Computed values

AlGaTi (P4/nmm, No. 129), lattice fixed to that of HfGaAl | HSE06 hybrid DFT | density of states N(E) averaged over approximately E_F ± 0.2 eV: 0.439 states/eV per atom
Sn2CdPbSb4 (I-4, No. 82), biaxially strained by +1.6% in the (001) plane, cell otherwise fixed | DFT (PBEsol) | density of states N(E) averaged over approximately E_F ± 0.2 eV: 0.422 states/eV per atom | E_strained − E_unstrained: 4.621 meV atom⁻¹ | average in-plane stress (tensile positive): 1.209 GPa
Nb2Ta2CN2 (Imm2) | SG4 | density of states N(E) averaged over approximately E_F ± 0.2 eV: 0.440 states/eV per atom
Zr4B2TeSe (P-6m2, No. 187) | WC | density of states N(E) averaged over approximately E_F ± 0.2 eV: 0.512 states/eV per atom